DFT results

- w-GaN:Lu with Lu at 8.33% of cation sites, (0001) film, +3% epitaxial strain, one Ga$_{44}$Lu$_4$N$_{48}$ SQS supercell: r2SCAN+rVV10 (remark: not checked against measurements) longitudinal sound speed along c at open circuit 7.03 km/s